Calculated properties

MoNi₅ (space group P6̄2m, No. 189), (101̄0) facet, 7.5 Å film
functional: r2SCAN+rVV10
density of electronic states g(E) within roughly 0.2 eV on either side of the Fermi level: 1.134 states/eV per atom

La₂Cu₂Ga (space group Immm, No. 71)
functional: r2SCAN+SOC
density of electronic states g(E) within roughly 0.2 eV on either side of the Fermi level: 0.881 states/eV per atom

NbNi₂ (space group I4/mmm, No. 139), (001) facet, 11.7 Å film
functional: WC
remark: doubtful: the average over energy may be far from the value at the Fermi level itself, and can even change the other way
density of electronic states g(E) within roughly 0.2 eV on either side of the Fermi level: 0.800 states/eV per atom

ZrTiTe3 (space group P21/m), (010) surface, 7.6 Å film
functional: PBEsol
density of electronic states g(E) within roughly 0.2 eV on either side of the Fermi level: 0.608 states/eV per atom

CoPt₅Ni₆ (space group Immm, No. 71), (001) facet, 16.8 Å film
functional: r2SCAN
density of electronic states g(E) within roughly 0.2 eV on either side of the Fermi level: 1.114 states/eV per atom
spin polarization near EF: -64.03 %
highest spin moment of any atom: 2.199 μ_B

Co₂Pt₂NiAl (space group C2/m, No. 12)
functional: PBEsol
density of electronic states g(E) within roughly 0.2 eV on either side of the Fermi level: 1.075 states/eV per atom
spin polarization near EF: -57.28 %
GH: 89.23 GPa
Hill-averaged Young's modulus: 236.4 GPa
highest spin moment of any atom: 1.548 μ_B
ν (Hill average): 0.325

Y₂PtSi (space group P2₁/m, No. 11), (001) facet, 7.3 Å film
functional: HSEsol+SOC
remark: doubtful
density of electronic states g(E) within roughly 0.2 eV on either side of the Fermi level: 0.201 states/eV per atom

CoPt₂ (space group I4₁/amd, No. 141), (110) facet, 6.7 Å film
functional: PBEsol
density of electronic states g(E) within roughly 0.2 eV on either side of the Fermi level: 1.335 states/eV per atom
spin polarization near EF: -42.99 %
highest spin moment of any atom: 2.109 μ_B

Ta5Mo4Ni (space group P4/mmm), (110) surface, 9.0 Å film
functional: HSE06
density of electronic states g(E) within roughly 0.2 eV on either side of the Fermi level: 0.548 states/eV per atom

WPt₅Cu₄ (space group P4/mmm, No. 123), (110) facet, 3.9 Å film
functional: vdW-DF
density of electronic states g(E) within roughly 0.2 eV on either side of the Fermi level: 0.959 states/eV per atom

La2Pt3NiIn2 (space group P3m1)
functional: BEEF-vdW
density of electronic states g(E) within roughly 0.2 eV on either side of the Fermi level: 0.517 states/eV per atom

tantalum ditelluride (space group R3m, No. 160), two-dimensional crystal, 2 layers
functional: LDA
density of electronic states g(E) within roughly 0.2 eV on either side of the Fermi level: 0.948 states/eV per atom

Mg3Au2Zn (space group P4/mmm), (110) surface, 11.7 Å film
functional: MVS
density of electronic states g(E) within roughly 0.2 eV on either side of the Fermi level: 0.270 states/eV per atom

BaFeRhAs₂ (space group I4̄m2, No. 119), (100) facet, 6.0 Å film
functional: PBEsol
density of electronic states g(E) within roughly 0.2 eV on either side of the Fermi level: 0.648 states/eV per atom
spin polarization near EF: -30.86 %
highest spin moment of any atom: 2.139 μ_B

Y₈IrZn₂ (space group C2/m, No. 12), (110) facet, 9.6 Å film
functional: HSE12s
density of electronic states g(E) within roughly 0.2 eV on either side of the Fermi level: 0.924 states/eV per atom

CoPd (space group P-3m1), (10-10) surface, 4.6 Å film
functional: HSE06
density of electronic states g(E) within roughly 0.2 eV on either side of the Fermi level: 0.344 states/eV per atom
spin polarization near EF: -30.58 %
highest spin moment of any atom: 2.275 μ_B

Cu₃Sn, (111) slab, about 9 Å thick, with In for the outermost Sn
functional: r2SCAN
density of electronic states g(E) within roughly 0.2 eV on either side of the Fermi level: 0.359 states/eV per atom

Ta3Al2 (space group P4/mbm), (100) surface, 10.4 Å film
functional: vdW-DF3-opt2
density of electronic states g(E) within roughly 0.2 eV on either side of the Fermi level: 0.732 states/eV per atom

FeCo₃Ga₂ (space group P4/mmm, No. 123), (110) facet, 8.0 Å film
functional: PBEsol
density of electronic states g(E) within roughly 0.2 eV on either side of the Fermi level: 0.723 states/eV per atom
spin polarization near EF: -29.46 %
highest spin moment of any atom: 2.850 μ_B

Hf2Se3 (space group C2/c)
functional: r2SCAN
density of electronic states g(E) within roughly 0.2 eV on either side of the Fermi level: 0.428 states/eV per atom

BaCoO2 (space group P3121), (10-10) surface, 16.4 Å film
functional: GAM
density of electronic states g(E) within roughly 0.2 eV on either side of the Fermi level: 0.710 states/eV per atom
spin polarization near EF: -100 %
highest spin moment of any atom: 2.445 μ_B

ZrAu (space group P4/mmm, No. 123), (101) facet, 9.8 Å film
functional: PBEsol
density of electronic states g(E) within roughly 0.2 eV on either side of the Fermi level: 1.168 states/eV per atom

Ti2Te2P (space group R-3m)
functional: r2SCAN+D3(BJ)
density of electronic states g(E) within roughly 0.2 eV on either side of the Fermi level: 0.404 states/eV per atom

PdCu₃, (100) slab, about 7 Å thick, with Cd for the outermost Cu
functional: LDA
density of electronic states g(E) within roughly 0.2 eV on either side of the Fermi level: 0.421 states/eV per atom

Nb₂Co₇ (space group C2/m, No. 12), (001) facet, 5.8 Å film
functional: HSE03
density of electronic states g(E) within roughly 0.2 eV on either side of the Fermi level: 0.593 states/eV per atom
spin polarization near EF: 3.83 %
highest spin moment of any atom: 2.119 μ_B

LaPd₂Sn₂ (space group C2/m, No. 12), (010) facet, 3.4 Å film
functional: r2SCAN+SOC
density of electronic states g(E) within roughly 0.2 eV on either side of the Fermi level: 0.974 states/eV per atom

CaAu₃Zn₃, (0001) slab, about 10 Å thick (on the ordered crystal's own axes), with La for the outermost Ca
functional: PBEsol
remark: doubtful
density of electronic states g(E) within roughly 0.2 eV on either side of the Fermi level: 0.352 states/eV per atom

Pd₄Cu₅ (space group Immm, No. 71)
functional: TASK
density of electronic states g(E) within roughly 0.2 eV on either side of the Fermi level: 0.390 states/eV per atom

WAgCu (space group I4mm), (100) surface, 10.9 Å film
functional: PBEsol
density of electronic states g(E) within roughly 0.2 eV on either side of the Fermi level: 0.621 states/eV per atom

TaRh₂Al (space group I4/mmm, No. 139), (100) facet, 6.1 Å film
functional: PBEsol
density of electronic states g(E) within roughly 0.2 eV on either side of the Fermi level: 0.882 states/eV per atom

La₄YAu₅ (space group P4/mmm, No. 123)
functional: HSE06
density of electronic states g(E) within roughly 0.2 eV on either side of the Fermi level: 0.565 states/eV per atom

IrSn2, (311) film, about 8 Å thick, with Ga for the outermost Sn
functional: BEEF-vdW
density of electronic states g(E) within roughly 0.2 eV on either side of the Fermi level: 0.582 states/eV per atom